Simulation summary

Q: What does PBEsol give for a (10-10) film of Fe2Ge (about 11 Å thick)?
A: The unit cell dimension a is 2.871 Å, the b is 6.582 Å, the average nearest-neighbor distance is 2.401 Å and the height difference Δz between the highest and lowest atoms is 9.943 Å.

Q: What does r2SCAN give for the point defect Te(S) (site 2 of 4) in Zn3MgS2Se2 (space group P3m1) (1 of 12 replaced)?
A: The unit cell dimension a is 3.975 Å, the c-axis lattice parameter is 26.04 Å, the mean dopant-site bond length (CN = 4) is 2.602 Å and the ΔV/V (per-atom volumes) is 1.620 %.

Q: What does PBEsol give for Rh substituting for Co in Fe2CoGe (space group F-43m) (1 in 8)?
A: The unit cell dimension a is 5.653 Å, the mean dopant-site bond length (CN = 8) is 2.504 Å and the ΔV/V (per-atom volumes) is 1.376 %.

Q: What does r2SCAN give for Ga2CoIr (space group P4/mmm)?
A: The unit cell dimension a is 2.941 Å, the c-axis lattice parameter is 5.905 Å, the calculated density is 12.70 g cm⁻³, the average nearest-neighbor distance is 2.521 Å and the minimum interatomic distance is 2.489 Å.

Task: estimate the r2SCAN result for the point defect Sn(Ga) in Al2GaAsSb2 (space group I-4m2) (1 of 5 replaced).
Answer: unit cell dimension a 4.274 Å, c-axis lattice parameter 18.05 Å, mean dopant-site bond length (CN = 4) 2.827 Å and ΔV/V (per-atom volumes) 1.978 %

Q: What does r2SCAN give for the point defect Pb(Bi) in Bi2Na (space group Fd-3m) (1 of 16 replaced)?
A: The unit cell dimension a is 9.335 Å, the mean dopant-site bond length (CN = 6) is 3.281 Å and the ΔV/V (per-atom volumes) is 0.068 %.

Task: estimate the r2SCAN result for the point defect Pb(Zn) in zinc-blende ZnSe (space group F-43m) (3.7% Pb substitution).
Answer: unit cell dimension a 5.710 Å, mean dopant-site bond length (CN = 4) 2.837 Å and ΔV/V (per-atom volumes) 2.355 %

Q: What does r2SCAN give for the point defect W(Ti) in FeV3Ti2 (space group R-3m) (1 of 8 replaced)?
A: The unit cell dimension a is 4.993 Å, the c-axis lattice parameter is 11.61 Å, the mean dopant-site bond length (CN = 16) is 2.902 Å and the ΔV/V (per-atom volumes) is -0.618 %.